HSE06 predicts that RbAs4O6Br (P6/mmm) has a calculated least direct gap of 4.47 eV. r2SCAN predicts that the (0001) surface plane of Tl4CdPt3Rb2 (P6/mmm) has a surface energy of 0.01 J/m². HSE06 (33% exact exchange in cubic BN) defect energies in mass action predicts that B-doped diamond (C) grown at 1700 °C with a dopant concentration of 10^20.27 cm⁻³ has a log10 of the holes per cm³ of 19.44, a log10 of the solubility per cm³ of 19.82 and a supersaturation of 0.379 eV. HSE06 defect energies in mass-action equilibrium predicts that CuScO2, doped with 10^19.8 cm⁻³ Mg, grown at 1080 °C with anion share 0.6 and copper share 1 has a log10 of the holes per cm³ of 19.02, a log10 of the compensating charge per cm³ of 17.23, a log10 of the solubility per cm³ of 20.15 and a supersaturation of -0.161 eV. r²SCAN+rVV10 predicts that TlF (thallium(I) fluoride) (P2_13) has a net magnetic moment of 0.00 μB per atom. r²SCAN+rVV10 predicts that EuSrBr2F2 (P4mm) has a volume of 21.2 Å³ per atom. HSE (33% exact exchange) with PBEsol spin-orbit shift predicts that GaSb, doped with 10^20.37 cm⁻³ Zn, grown at 700 °C with anion share 0.8 and 10^−1 bar of hydrogen, annealed at 400 °C has an acceptor level of 0.0106 eV. r2SCAN gives Ga2PtRh (Fm-3m) a net magnetic moment of 0.00 μB per atom. r²SCAN+rVV10 gives Cd2HgCl6 (R-3m) a formation energy of -1.23 eV per atom. Our DFT code (r²SCAN) predicts that GaN doped to 10^19 cm⁻³ with magnesium and grown at 750 °C with the anion chemical potential a fraction 0.7 of the way from the anion-poor to the anion-rich limit has a Fermi level at 300 K of 0.130 eV and an acceptor level of 0.218 eV. PBE predicts that F–Si–CH2–Si(NH)(O)–H dimers at −1% strain has a strain and crowding energy of 1.55 eV per dimer and an ionisation energy of 4.07 eV. VASP (PBEsol with hybrid band edges) gives SnS doped to 10^18.6 cm⁻³ with sodium and grown at 290 °C with the anion chemical potential a fraction 1 of the way from the anion-poor to the anion-rich limit (remark: an upper limit) a log10 of the compensating charge per cm³ of 12.